According to PBE0-D3(BJ)//ωB97X-D3(BJ), the electron-induced heterolytic cleavage SiHFBr → SiHF⁺ + Br⁻ in the gas phase (remark: not checked against measurements) has a 0 K thermochemical threshold energy of 8.95 eV.
According to transition-state theory on rev-vdW-DF2//r2SCAN+rVV10, the reaction SiH3CH3(g) → SiH3* + CH3* (dissociative adsorption) at neighbouring atoms of two dimers in one row (bare Ge and bare Ge) on hydrogen-passivated (2×1) reconstruction of the silicon (001) surface, outside the reaction site (2.36 nm² surface cell) (remark: r2SCAN+rVV10 missed its lab check on barriers) has a log10 of the reaction rate per free site in s⁻¹ from the gas at 1 Torr and 400 °C of -3.7, a log10 of the reaction rate per free site in s⁻¹ from the gas at 1 Torr and 600 °C of -2.4, a log10 of the reaction rate per free site in s⁻¹ from the gas at 1 Torr and 800 °C of -1.6, a log10 of the reaction rate per free site in s⁻¹ from the gas at 1 Torr and 1000 °C of -1.0, a log10 of the rate constant in s⁻¹ from the adsorbed state at 400 °C of 3.0 and a log10 of the rate constant in s⁻¹ from the adsorbed state at 600 °C of 5.0.
According to PBEsol on r2SCAN geometries, manganese at the nitrogen position in HfN (space group Fm3̄m) (remark: not checked against measurements) has a defect formation energy of dissolved Mn, chemical potentials set by bulk Mn and N₂ of 7.60 eV.
According to ωB97M-V//ωB97X-D3(BJ), the gas-phase dissociation SnF2(NH2) → SnF(NH2) + F (remark: not checked against measurements) has an energy required to break the bond at T = 0 K of 2.91 eV.
According to DFT-r2SCAN, arsenic at the oxygen position in MgO (remark: the spin is unsure) has a N_unpaired (q = -1) of 0.0, a m_loc(As), q = +4, PAW-sphere projection of 0.33 Bohr magnetons, a m_loc(As), q = +2, PAW-sphere projection of 1.07 Bohr magnetons, a m_loc(As), q = +1, PAW-sphere projection of 0.73 Bohr magnetons and a m_loc(As), q = 0, PAW-sphere projection of 0.37 Bohr magnetons.
Measurements on CoSi2 (Fm-3m) find a bulk modulus of 158 GPa (298 K, 660 Å film on Si(100), from fitted C11 and C12, Brillouin scattering). According to DFT-r2SCAN, CoSi₂ (space group Fm3̄m) has a compression modulus of 197 GPa.
According to DFT-PBEsol, diffusion of interstitial fluorine in rutile SnO₂ (path: the lowest for long-range travel along one line, charge +1) (remark: a rival form or path lies close; not checked against measurements) has an activation volume for migration (positive when the barrier increases with pressure) of 0.5 Å^3, a biaxial strain sensitivity of the activation energy for migration, (001) plane, tension positive of -27 meV/%, a lowest (signed) strain coefficient of the migration energy among orientations, under uniaxial tension along [100] of -19 meV/% and a (∂E_m/∂ε)_max over orientations, uniaxial stress along [100], tension positive of 8 meV/%.
At the RPBE//r2SCAN+rVV10 level, the reaction Sc* + 3 F* + 3 Al(CH3)3(g) → Sc vacancy + Sc(CH3)3(g) + 3 AlF(CH3)2(g) at a top Sc atom (originally bonded to 5 F) on ScF₃(100), fivefold site (1.62 nm² surface cell) (remark: r2SCAN+rVV10 missed its lab check on which materials etch; the vacancy's form may be peculiar to r2SCAN+rVV10) shows an overall reaction energy per atom removed of 6.37 eV.
According to r2SCAN ΔSCF on r2SCAN+rVV10 geometries, a surface Ru atom (bonded to 2 H, 6 Al and 4 Ru, and to B of the adsorbate; 0.3 Å above the adsorbate-free surface's top heavy atom) beside intact adsorbed B2H6 on bare, unpassivated (110) RuAl (surface coverage 1.00 nm⁻²) (remark: its lab check passed, but had no case like this; at best metastable, as a reacted form is lower) has a ΔE_B(Ru 3d5/2) relative to the substrate line of 0.46 eV, a Ru 3d5/2 CLS in the initial-state approximation, relative to the substrate peak of 0.60 eV and a screening component of the substrate-referenced ruthenium 3d5/2 binding-energy shift of -0.14 eV.
According to r2SCAN on r2SCAN+rVV10 geometries, a surface O atom (bonded to H and Hf, and to Al of the adsorbate; donating an H bond to O; 1.3 Å below the adsorbate-free surface's top heavy atom) beside intact adsorbed AlEt3 on amorphous HfO₂ with 6.7 OH groups/nm² (surface coverage 0.84 nm⁻²) (remark: one small patch, and a learned potential made the glass) has a ground-state QTAIM charge of O of -1.43 e and a Q_Bader of O (final state, incl. core-hole charge) of -0.88 e.
According to r2SCAN+rVV10, the etch step (*Ge)GeF3 + H2O(g) → *GeH + GeF3(OH)(g) (H2O breaking the last Ge-Ge back bond; once the site has reacted with 2 HF) on Ge(100)-(2×1), with one H on each dimer atom (1.28 nm² cell) (remark: not checked against measurements) has a reactant adsorption energy (negative if bound) of -0.37 eV.
At the optB88-vdW//rev-vdW-DF2 level, Al(CH₃)₂Br* → Al(CH₃)Br* + CH₃* on Al/Sc-terminated Al₃Sc(111) (remark: the same calculation in rev-vdW-DF2 missed its lab check) shows a barrier height from the adsorbed reactant to the transition state of 0.49 eV and an E_TS − E(gas-phase reactant) of -1.03 eV.
At the optB88-vdW//rev-vdW-DF2 level, the bond scission of adsorbed CHCHO that gives C₂H₂* and O* on ruthenium (101̄1) (remark: not checked against measurements) shows a reaction energy E_rxn, non-interacting separate adsorbates of -0.89 eV.
According to DFT-PBEsol, rutile TiO2 with 2 Al for Ti and 1 O vacancy in 8 formula units (lowest arrangement found, (001) film at +1% biaxial strain, space group Cm) (remark: not checked against measurements) has a computed band gap E_g of 2.17 eV.
According to DFT-r2SCAN, AlN (wurtzite), Er content 25% of cation sites (zero stress, single Al₃₆Er₁₂N₄₈ SQS, homogeneous polarization switching via the nonpolar h-BN-like phase) (remark: the same calculation in r2SCAN+rVV10 missed its lab check; real films switch at far lower fields) has a theoretical intrinsic coercivity from the steepest slope of the polarization-reversal path, forward of 27.4 MV/cm and an intrinsic coercive field for backward switching, from the steepest slope of the energy path of 25.4 MV/cm.
According to ωB97M-V/C-PCM//B3LYP-D4, the aqueous cleavage of the Si-N bond of Si(NH2)2(OH)-NH2 (a cluster model of silicon nitride) by HF2⁻ (3 further explicit waters, etchant at 1 mol/L, associative path) (remark: this method missed its lab check; the change with temperature is unreliable; ωB97M-V's Si-N barriers are far below those from measured etch rates) has a decadic logarithm of the Eyring–Polanyi rate per bond in s⁻¹ at 80 °C with etchant at 1 mol dm⁻³ of 4.2.
According to rev-vdW-DF2, Mo on Si's site in free-standing monolayer MoSi2N4 has a most stable charge state for E_F at midgap of 0.00 e.
At the CCSD(T)//ωB97X-D3(BJ) level, vapor-phase RuI₂(CO)₂ splitting into neutral RuI₂(CO) and CO fragments (remark: not checked against measurements) shows an energy required to break the bond at T = 0 K of 1.79 eV.
At the HSE06+rVV10 on r2SCAN+rVV10 geometries level, one Sc atom on free-standing graphene with a four-atom hole (one C and its three neighbours) (remark: the same calculation in r2SCAN+rVV10 missed its lab check) shows a maximum binding energy over all sites, relative to the free atom (positive = bound) of 5.34 eV, a transition-state energy for penetration relative to the free atom of -4.26 eV, an energy at the most stable site relative to an adatom on the pristine sheet of -4.14 eV and a saddle-point energy for permeation through the sheet, relative to an adatom on the pristine sheet of -3.06 eV.
According to ωB97M-V//ωB97X-D3(BJ), the gas-phase dissociation SiEt3Cl⁺ → SiEt2Cl⁺ + C2H5 (remark: not checked against measurements) has a dissociation energy D_0 of 1.19 eV.
Experimentally, Ca (P63/mmc) has a = 3.99 Å (hcp, Mg type). At the DFT-r2SCAN level, hcp Ca (space group P63/mmc) shows a cell length a of 3.934 angstrom and a c lattice constant of 6.477 angstrom.
At the B2GP-PLYP-D3(BJ)//ωB97X-D3(BJ) level, the reaction C₂F₃Cl(g) + e⁻ → CF₂CCl⁺(g) + F(g) + 2e⁻ (parent molecule: chlorotrifluoroethylene) (remark: this method's mean absolute error is over its lab check's limit; a ground state's spin is unsure) shows a 0 K thermochemical threshold energy of 14.38 eV.
At the B2GP-PLYP-D3(BJ)//ωB97X-D3(BJ) level, e + Al(CF₃)Cl₂ → CF₃ + AlCl₂+ + 2e (dissociative ionization, gas phase) (remark: not checked against measurements) shows a 0 K thermochemical threshold energy of 11.00 eV.
According to BEEF-vdW on rev-vdW-DF2 geometries, an ordered monolayer of the silanetriol C12H12O3Si (O-H* + R-Si(OH)3 → O-Si(OH)2R* + H2O, R = biphenyl-4-yl) on α-cristobalite SiO₂(101) with 4.9 Q³ silanols per nm² (1-molecule cell, 2.45 molecules/nm²) (remark: not checked against measurements; the silanes aren't cross-linked) has an energy of reaction per attached molecule starting from the unfunctionalised substrate and the gas (negative if downhill) of -1.13 eV.